r²SCAN run on TaCuPt6 (P4/mmm) finished: volume = 15.1 Å³/atom
SevenNet-0 (machine-learned potential) run on Au-Cu-Sn compound Au₅CuSn₆ (P3̄1m) finished: volume = 23.1 Å³/atom
GGA-PBEsol run on Hf-Ni-Ru-Zn compound HfNi₅RuZn (Amm2) finished: volume = 12.2 Å³/atom
r2SCAN+rVV10 run on AlSiTe (R-3m) finished: volume = 27.1 Å³/atom